Calculations on NaCl-type gallium telluride with rev-vdW-DF2 yield a density of states within about 0.2 eV of the Fermi energy of 0.418 states/eV per atom, a mean carrier speed at the Fermi energy of 10.97 10⁵ m/s and a ΔE (vs. P-6m2 phase) of 93.10 meV/atom. With DFT-PBEsol, we obtain for Cs2AuInBr6 (space group P4/mmm) a heat of formation of -1.20 eV per atom. Calculations on Hf2YKTe6 (space group Amm2) with MACE-MPA-0 (machine-learned potential) (remark: without LO-TO splitting) yield an ω_max(Γ) of 160 cm^-1. Calculations on germanium (space group P63/mmc) with DFT-PBEsol yield a density of states within about 0.2 eV of the Fermi energy of 0.440 states/eV per atom. Calculations on PdAuSn8 (space group C222) (+3% biaxial strain in the (100) plane) with DFT (r2SCAN) (remark: doubtful) yield a density of states within about 0.2 eV of the Fermi energy of 0.394 states/eV per atom and an E_strain of 9.731 meV/atom. With PET-OMat-S+D3(BJ) (machine-learned potential), we obtain for TiSi5N8 (space group I-4) a heat of formation of -1.18 eV per atom. Calculations on VW4N5 (space group I4/m) (fixed Nb4VN5 cell) with DFT-PBEsol yield a total magnetic moment per atom of 0.21 μB per atom. Calculations on lithium niobate-type zinc metagermanate ((0001) in-plane biaxial strain of +2%) with DFT-PBEsol yield a direction-averaged hole mass mh (harmonic mean) of 3.479 m_0, an E_strain of 10.32 meV/atom and an average in-plane normal stress (+ tensile, − compressive) of 8.736 GPa.